{"compound": "iridium bismuth antimonide IrBiSb", "space_group": "P21/c", "system": "(100) slab, 12.2 Å thick film", "method": "DFT-r2SCAN", "remark": "doubtful", "workfunction [eV]": 4.6}
{"compound": "NbCu2", "space_group": "I4/mmm", "method": "DFT-PBEsol", "volume [Å^3/atom]": 13}
{"compound": "CrSbS3(001) surface", "space_group": "Pnma", "system": "12.5 Å thick film", "method": "DFT-r2SCAN", "magnetization M [Bohr magnetons per atom]": 0.6}
{"compound": "Mg2Y2Cu", "space_group": "Ibam", "method": "DFT-PBEsol", "volume [Å^3/atom]": 23}
{"compound": "strontium tin oxide SrSnO3", "space_group": "Cmcm", "method": "AM05", "remark": "doubtful: it includes the strain energy of another functional's geometry", "E_form [eV/atom]": -2.2}
{"compound": "cubic SrTiO3", "space_group": "Pm-3m", "system": "Gd substituting for Sr, 1 in 8", "method": "DFT-PBEsol", "cell length a [Å]": 3.886}
{"compound": "aluminum sulfide Al2S3", "space_group": "Cmc21", "method": "optB88-vdW", "E_form [eV/atom]": -1.3, "observed": "Al2S3 (P61): formation enthalpy = -724 kJ/mol, or -1.501 eV/atom (single crystal, 298 K)"}
{"compound": "In3Ga5P8", "space_group": "Fmm2", "system": "Si substituting for Ga (site 3 of 4), 10% Si", "method": "DFT-HSE06", "calculated max. energy gap near E_F [eV]": 1.676, "calculated HOMO-LUMO energy gap ΔE_HL [eV]": 0.000}
{"compound": "AgSeO3", "system": "neutral O vacancy defect (Vac_O) (3-fold site) in a sheet, supercell size: 20 atoms, reference: pure elements", "method": "TM", "remark": "doubtful: it includes the strain energy of another functional's geometry", "defect formation energy [eV]": -0.2}
{"compound": "intermetallic MgRh3In2", "space_group": "P-3m1", "method": "PET-OMat-S (machine-learned potential)", "K_0 [GPa]": 139}
{"compound": "L12 Cu3Au", "system": "Hf substitutional on Cu (Hf_Cu), site fraction 1/24", "method": "DFT-PBEsol", "DOS within ~0.4 eV of E_F [states/eV per atom]": 0.325}
{"compound": "intermetallic ScNi4Ga", "space_group": "F-43m", "system": "neutral Ni vacancy defect (Vac_Ni), 24-atom supercell", "method": "DFT-HSE06", "DOS within ~0.4 eV of E_F [states/eV per atom]": 0.476}
{"compound": "wurtzite-stannite HgCu2GeS4", "space_group": "Pmn21", "system": "In substitutional on Ge (In_Ge), site fraction 1/4", "method": "DFT-r2SCAN", "substitutional energy [eV]": -0.4}
{"compound": "Hf3NbAl2C2", "space_group": "P3m1", "method": "optB88-vdW", "DOS within ~0.4 eV of E_F [states/eV per atom]": 0.344}
{"compound": "Au5Zn4Ge", "space_group": "P4/mmm", "system": "(110) surface, 4.5 Å film", "method": "optPBE-vdW", "remark": "doubtful", "DOS within ~0.2 eV of E_F [states/eV per atom]": 0.306}
{"compound": "ordered Zr0.5Ti2.5Co2Si3", "space_group": "Amm2", "method": "HSE12s", "DOS within ~0.4 eV of E_F [states/eV per atom]": 0.483, "Zr3Co2Si3–Ti3Co2Si3 mixing energy (Cmcm endmembers as reference) [meV per atom]": 15.06}
{"compound": "MoSi2-type Ti2Pd", "space_group": "I4/mmm", "system": "(101) surface, 11.8 Å film", "method": "mBEEF", "remark": "doubtful: it includes the strain energy of another functional's geometry", "specific surface energy [J/m2]": 2.1}
{"compound": "silver copper thallium chloride AgCuTl2Cl6", "space_group": "I4/mmm", "system": "neutral Tl on the Cl site (Tl_Cl) (site 2 of 2), 30-atom supercell", "method": "rMS-RPBEl", "DOS within ~0.4 eV of E_F [states/eV per atom]": 0.240}
{"compound": "Fe2Ca2Ge2N(010) surface", "space_group": "C2/m", "system": "7.9 Å thick film", "method": "DFT-r2SCAN", "specific surface energy [J/m2]": 1.6}
{"compound": "zirconium indium carbide Zr6InC", "space_group": "R-3", "system": "B substitutional on C (B_C), site fraction 1/4", "method": "WC", "remark": "doubtful: the average over energy may be far from the value at the Fermi level itself, and can even change the other way", "DOS within ~0.4 eV of E_F [states/eV per atom]": 1.018}
{"compound": "intermetallic Ti3MoGa2", "space_group": "Cmmm", "method": "TM", "remark": "doubtful: it includes the strain energy of another functional's geometry", "E_form [eV/atom]": -0.5}
{"compound": "intermetallic YCoGa", "space_group": "P31m", "system": "In substitutional on Ga (In_Ga), site fraction 1/9", "method": "DFT-r2SCAN", "remark": "doubtful: the cells may differ in a second way, such as a distortion that only some of them made, so their differences needn't come from the stated change", "substitutional energy [eV]": 0.3}
{"compound": "InSiTe3", "space_group": "P-31m", "method": "r2SCAN+D3(BJ)", "electron band mass [mₑ]": 0.28}
{"compound": "MnC2N2S2", "space_group": "P-1", "system": "neutral S vacancy defect (Vac_S), supercell size: 28 atoms, reference: pure elements", "method": "rev-vdW-DF2", "defect formation energy [eV]": 1.4}